{"formula": "P substituting for Ni at the Σ7 (321)[-111] symmetric tilt grain boundary in CsCl-type NiAl", "case": "substituting for Ni 1.3 Å from the boundary plane, one solute atom per 0.92 nm²", "xc": "DFT (r2SCAN)", "remark": "not checked against measurements", "segregation energy relative to a substitutional site in bulk NiAl (negative = favorable segregation) [eV]": -1.14}